DFT results

Crystal; Symmetry; Case; Functional; Remark; Result
zinc-blende GaP; F-43m; interstitial Ni; DD-RSH-CAM; "a lower state may be missing; this method missed its lab check on levels"; "zero phonon line (electron capture at charge +2) 1.98 eV; relaxation energy (electron capture at charge +2) 0.17 eV; mean phonon energy (electron capture at charge +2) 30 meV; lower bound on the Huang Rhys factor (electron capture at charge +2) 5.6; classical barrier to nonradiative capture (electron capture at charge +2) 4.90 eV; emission peak if radiative (electron capture at charge +2) 1.81 eV"
zinc-blende silicon carbide; -; vanadium substituting for silicon; hybrid DFT (HSE06); "a lower state may be missing; this method missed its lab check on levels"; "zero phonon line (hole capture at charge 0) 1.20 eV; relaxation energy (hole capture at charge 0) 0.34 eV; mean phonon energy (hole capture at charge 0) 92 meV; lower bound on the Huang Rhys factor (hole capture at charge 0) 3.7; classical barrier to nonradiative capture (hole capture at charge 0) 0.55 eV; emission peak if radiative (hole capture at charge 0) 0.86 eV"
monoclinic hafnia; -; chromium substituting for hafnium (Cr_Hf); hybrid DFT (HSE06); this method missed its lab check on levels; "zero phonon line (electron capture at charge 0) 4.22 eV; relaxation energy (electron capture at charge 0) 1.20 eV; mean phonon energy (electron capture at charge 0) 79 meV; lower bound on the Huang Rhys factor (electron capture at charge 0) 15.2; classical barrier to nonradiative capture (electron capture at charge 0) 1.89 eV; emission peak if radiative (electron capture at charge 0) 3.02 eV"
ferroelectric orthorhombic zirconium dioxide; -; silicon interstitial (Si_i); hybrid DFT (HSE06); "a lower state may be missing; a charge may not be stable; this method missed its lab check on levels"; "zero phonon line (hole capture at charge +1) 4.29 eV; relaxation energy (hole capture at charge +1) 0.64 eV; emission peak if radiative (hole capture at charge +1) 3.65 eV; emission width at 300 K (hole capture at charge +1) 0.54 eV"